Calculated properties

1. cubic boron phosphide, uniaxial strain ε = +1.6% along [001]: PBE+D3(BJ) CBM effective mass 0.31 m_e; vs expt.: unstrained BP (zincblende, F-43m): electron mass 0.67 m_e (300 K)
2. Pt2Si (space group I4/mmm): r2SCAN meta-GGA near-Fermi-level density of states (DOS, window half-width ≈ 0.2 eV) 0.234 states/eV per atom, mean magnitude of the group velocity on the Fermi surface 11.23 10⁵ m/s